[r2SCAN meta-GGA] CuScNb7TcO21 in P1, (0 1 0) surface plane: surface energy per unit area = 1.0 J m-2
[r²SCAN, with faces that a learned potential relaxed and DFT didn't] Sc2CuIn in Fm-3m, face: (1 0 0): formation energy of a 5 nm nanoparticle from MLIP-relaxed slabs (no DFT relaxation) = -0.143 eV atom⁻¹
[r2SCAN meta-GGA] Ba2Sr4Y3W6N18 in I4/mmm: ρ_calc = 7.82 g/cm^3, energy relative to the most stable decomposition products = -3 meV atom⁻¹, E_coh = 5.97 eV atom⁻¹, D(E_F) = 0.11 per eV per atom
[the study of adsorption in HSE06 (starting from r²SCAN's structures)] silver iron disulfide in Pna21, (1 0 0) surface plane, slab: large: E_ads of CO (HSE06) = -0.24 eV
[DFT (PBEsol)] NbCoSi in Pnma: B_0 = 237 GPa
[r²SCAN+U] KLiMnAs2O6 in P21: magnetic moment = 0.0 μB/atom
[HSEsol] Na2Sb2HTe2O12F in Imm2: calculated band gap E_g = 3.1 eV
[r²SCAN+U] Ge2MoO6 in P42/mnm: magnetic moment = 0.0 μB/atom
[r2SCAN meta-GGA] NdSm2Ta3O12 in P21/c: low-frequency dielectric constant = 36
[r2SCAN meta-GGA] CdAu2O4 in Fddd: atomic volume = 15 Å³/atom
[r²SCAN+U] Cu3Ni2TaO6 in C2/m: formation energy = -1.5 eV atom⁻¹
[r²SCAN+rVV10] ZnAuF7 in Imma: formation energy = -1.5 eV atom⁻¹
[r2SCAN meta-GGA] Zr5Te4 in I4/m, (2 1 0) surface plane: surface energy per unit area = 0.6 J m-2
[HSE06 hybrid DFT] TlPO4 in Cmcm: calculated smallest direct band-gap energy E_g,dir = 2.97 eV, calculated SOC-corrected band gap = 2.56 eV
[r²SCAN+rVV10] Nb3W2Si3C in C2/m, (130) surface: work function φ = 4.6 eV
[HSE06 hybrid DFT] aluminium antimonide in Pm-3n: calculated band gap E_g = 1.3 eV; vs measured: AlSb (cubic, F-43m): band gap 1.62 eV (298 K)
[r²SCAN+rVV10] CuIn2PSe2 in I-4m2: formation energy = -0.5 eV atom⁻¹
[r²SCAN+rVV10] Na2C12(BH4) in P3m1: formation energy = -0.1 eV atom⁻¹
[r²SCAN+U] W(AsO3)(AsO4) in C2: B_0 = 26 GPa
[r2SCAN meta-GGA] Ag2Ir2O7 in Fd-3m (remark: the magnetic order is undecided): magnetic moment = 0.1 μB/atom
[derived from HSE06, and from the study of self-trapping (r²SCAN, with the carrier's self-interaction removed), with any spin-orbit correction] potassium digermanate in P21/c: calculated E_g (incl. any SOC shift) − STH level depth = 2.71 eV
[r2SCAN meta-GGA] Be4BPS4 in R3m: atomic volume = 14 Å³/atom
[G0W0 from r²SCAN (with r²SCAN's spin-orbit coupling added)] Cd2RuCl6 in C2/m: minimum vertical band gap from one-shot GW with spin-orbit coupling = 3.34 eV, calculated energy difference between the lowest direct and fundamental quasiparticle gaps (G₀W₀ including spin–orbit coupling) = 0.11 eV
[HSE06 hybrid DFT] Ti3Sn8GeO16 in C222: calculated smallest direct band-gap energy E_g,dir = 1.95 eV